Simulation summary

When an O monovacancy close to the am-Al2O3/beta-Ga2O3(-201) heterointerface (d = 3.7 Å from interface 1 into a-Al2O3, local coordination 3 × Al) is calculated with HSE (remark: one site in one model; one charge is only metastable; a lower structure may be missing; this method missed its lab check), the transition level above valence band of β-Ga2O3 (+2/+1) is 4.33 eV, the transition level below conduction band of β-Ga2O3 (+2/+1) is -0.13 eV, the transition level above valence band of amorphous Al2O3 (+2/+1) is 3.65 eV, the transition level below conduction band of amorphous Al2O3 (+2/+1) is 1.79 eV, the transition level above valence band of β-Ga2O3 (+2/0) is 4.21 eV and the transition level below conduction band of β-Ga2O3 (+2/0) is -0.01 eV.